Simulation summary

| Formula | Method | Remark | Reaction enthalpy at 298 K [eV] |
|---|---|---|---|
| the reaction Ru(MeCp)2(g) + 12 O2(g) → Ru(s) + 12 CO2(g) + 7 H2(g) | ωB97M-V with measured sublimation enthalpies | this method missed its lab check | -49.42 |